{"formula": "La2Al2Ge", "sg": "Cmcm", "case": "(100) surface, 8.2 Å film", "xc": "r2SCAN meta-GGA", "remark": "doubtful: the cells may differ in a second way, such as a distortion that only some of them made, so their differences needn't come from the stated change", "film thickness (nucleus to nucleus) [Å]": 7.213}
{"formula": "Co2AlSi2", "sg": "P-3m1", "xc": "optB88-vdW", "DOS near E_F (about ±0.4 eV) [states/eV per atom]": 0.326}
{"formula": "orthorhombic Mo2Ti3Si3", "sg": "Amm2, orthorhombic", "case": "neutral vacant silicon site (Va_Si) (site 3 of 4), relative to the pure elements, supercell of 32 atoms", "xc": "r2SCAN meta-GGA", "defect formation enthalpy ΔH_f [eV]": 3.6}
{"formula": "rhombohedral Ag3NO3Se", "sg": "R3c, rhombohedral", "case": "bromine substitutional on oxygen (Br_O), 1 of 12 replaced", "xc": "optB88-vdW", "remark": "doubtful: it includes the strain energy of another functional's geometry", "energy of substitution [eV]": 0.3}
{"formula": "tetragonal ZnPdYGe2", "sg": "I-4m2, tetragonal", "case": "aluminum substitutional on germanium (Al_Ge), 1 of 10 replaced", "xc": "r2SCAN meta-GGA", "energy of substitution [eV]": -0.2}
{"formula": "rhombohedral PdIr2Y4(10-11) surface", "sg": "R-3m, rhombohedral", "case": "t_film = 12.3 Å", "xc": "r2SCAN meta-GGA", "specific surface energy [J m⁻²]": 1.4}
{"formula": "ScAgZnAl", "sg": "F-43m", "case": "(110) surface, 4.5 Å film", "xc": "r²SCAN+SOC", "specific surface energy [J m⁻²]": 1.3}
{"formula": "orthorhombic Co2YLa(010) surface", "sg": "Amm2, orthorhombic", "case": "t_film = 4.0 Å", "xc": "PBEsol+SOC", "maximum spin magnetic moment on a single atom [Bohr magnetons]": 1.177, "maximum absolute local orbital moment [Bohr magnetons]": 0.087}
{"formula": "ZnRhRuTi", "case": "(110) thin film, ~9 Å thick, outermost Rh replaced by Ir", "xc": "HSE06 hybrid DFT", "computed E_g [eV]": 0.0}
{"formula": "Ta6AgAu3", "sg": "Amm2", "xc": "r2SCAN meta-GGA", "DOS near E_F (about ±0.4 eV) [states/eV per atom]": 0.556, "arithmetic mean of the Voigt and Reuss shear moduli [GPa]": 73.10, "Hill Young's modulus E_H [GPa]": 195.7, "ΔH_mix relative to Ta3Ag2 (I4/mmm) and Ta3Au2 (I4/mmm) [meV/atom]": -6.280, "ν_VRH": 0.338, "polycrystalline longitudinal sound velocity [km s⁻¹]": 4.208}
{"formula": "trigonal NbTaHfN3", "sg": "P3m1, trigonal", "case": "neutral vacant hafnium site (Va_Hf) (site 1 of 2), 48 atoms/cell", "xc": "r2SCAN meta-GGA", "DOS near E_F (about ±0.4 eV) [states/eV per atom]": 0.237}
{"formula": "triclinic Ru3Ca2O8", "sg": "P1, triclinic", "xc": "HSE06 hybrid DFT", "computed largest spacing between adjacent energy levels near the Fermi level [eV]": 1.381, "computed HOMO-LUMO energy gap ΔE_HL [eV]": 1.381, "maximum spin magnetic moment on a single atom [Bohr magnetons]": 1.297}
{"formula": "orthorhombic CaGeO3 perovskite", "case": "sodium substitutional on calcium (Na_Ca), 1 of 8 replaced", "xc": "r2SCAN meta-GGA", "length of lattice vector a [Å]": 5.274, "b lattice parameter [Å]": 7.446, "unit-cell parameter c [Å]": 5.260, "⟨d⟩ from the doped site to its 8 NNs [Å]": 2.517, "change in average atomic volume [%]": -0.275}
{"formula": "orthorhombic NbHfN2", "sg": "Pbcm, orthorhombic", "case": "neutral niobium-on-hafnium antisite (Nb_Hf), relative to the pure elements, supercell of 32 atoms", "xc": "PET-MAD-S 1.6 (machine-learned potential)", "defect formation enthalpy ΔH_f [eV]": 1.2}
{"formula": "VSiTe", "sg": "P4/nmm", "case": "sheet, 3 layers", "xc": "LDA (VWN)", "DOS near E_F (about ±0.2 eV) [states/eV per atom]": 0.661}
{"formula": "monoclinic Cu2Ba3Si4", "sg": "C2/m, monoclinic", "xc": "WC", "DOS near E_F (about ±0.2 eV) [states/eV per atom]": 0.625}
{"formula": "Rb2VF2Br4", "sg": "I4/mmm", "xc": "LDA+U", "maximum spin magnetic moment on a single atom [Bohr magnetons]": 1.027}
{"formula": "Y2RhAl8", "sg": "P4/mmm", "case": "neutral He interstitial, 33-atom cell", "xc": "r2SCAN meta-GGA", "maximum change in position of a host atom [Å]": 0.072}
{"formula": "Pd7SeTe8", "sg": "P3m1", "case": "close pair", "xc": "r2SCAN meta-GGA", "DOS near E_F (about ±0.4 eV) [states/eV per atom]": 0.533, "pair association energy (negative favors association) [eV]": -0.215}
{"formula": "ZrCu4Al", "sg": "F-43m", "case": "Si substituting for Al, 1 in 4", "xc": "r2SCAN meta-GGA", "length of lattice vector a [Å]": 6.908, "⟨d⟩ from the doped site to its 16 NNs [Å]": 2.899, "change in average atomic volume [%]": -0.271}
{"formula": "tetragonal CdMgCs2As2", "sg": "P-4m2, tetragonal", "xc": "DFT (PBEsol)", "average volume per atom [Å³/atom]": 30}
{"formula": "orthorhombic Hg2MgTe3", "sg": "Cmc2_1, orthorhombic", "xc": "TM", "m_e* [m_e]": 0.06}
{"formula": "tetragonal Ni4Fe3Mn3(110) surface", "sg": "P4/mmm, tetragonal", "case": "t_film = 5.2 Å", "xc": "HISS", "remark": "doubtful: it includes the strain energy of another functional's geometry", "specific surface energy [J m⁻²]": 0.3}
{"formula": "tetragonal Sn2Ni5Pt", "sg": "I4/mmm, tetragonal", "case": "germanium substitutional on tin (Ge_Sn), 1 of 8 replaced", "xc": "r2SCAN meta-GGA", "length of lattice vector a [Å]": 5.339, "unit-cell parameter c [Å]": 7.358, "⟨d⟩ from the doped site to its 12 NNs [Å]": 2.592, "change in average atomic volume [%]": -1.322}
{"formula": "hexagonal Al3ZnMg3Ge2(10-10) surface", "sg": "P-62m, hexagonal", "case": "t_film = 5.8 Å", "xc": "r²SCAN-L", "DOS near E_F (about ±0.2 eV) [states/eV per atom]": 0.552}
{"formula": "NbRuRhAl", "case": "(110) film, about 8 Å thick, with Ti for the outermost Al", "xc": "DFT (PBEsol)", "mean nearest-neighbour (NN) spacing [Å]": 2.561, "distance between the outermost atomic planes [Å]": 6.613, "nearest-neighbor distance between a substituted site and the rest of the film [Å]": 2.594}
{"formula": "tetragonal HfSe4", "sg": "P4/mcc, tetragonal", "xc": "PET-OMAD-S (machine-learned potential)", "single-crystal elastic constant C44 [GPa]": 25.07, "frequency of the highest optical mode at Γ in the computed cell [cm⁻¹]": 226.8, "ν_VRH": 0.169, "polycrystalline longitudinal sound velocity [km s⁻¹]": 3.609, "transverse elastic wave velocity in the polycrystal [km s⁻¹]": 2.277, "elastic-constant Debye temperature T_D [K]": 259.9}
{"formula": "trigonal Pt2IrY3Mg3", "sg": "P31m, trigonal", "xc": "r2SCAN meta-GGA", "length of lattice vector a [Å]": 7.318, "unit-cell parameter c [Å]": 4.083}
{"formula": "orthorhombic Ir2Ti", "sg": "Cmmm, orthorhombic", "xc": "r2SCAN meta-GGA", "computed E_g [eV]": 0.0}
{"formula": "cubic Cu6CaO8", "sg": "Fm-3m, cubic", "case": "neutral vacant copper site (Va_Cu), relative to the pure elements, supercell of 30 atoms", "xc": "SevenNet-l3i5 (machine-learned potential)", "defect formation enthalpy ΔH_f [eV]": 2.4}
{"formula": "orthorhombic Cd3Mg2S4Se(100) surface", "sg": "Imm2, orthorhombic", "case": "t_film = 8.2 Å", "xc": "DFT (PBEsol)", "valence band maximum below the vacuum level [eV]": 6.2}
{"formula": "trigonal Mo5WTa2N8", "sg": "P3m1, trigonal", "xc": "AM05", "remark": "doubtful: it includes the strain energy of another functional's geometry", "formation energy per atom [eV atom⁻¹]": -0.8}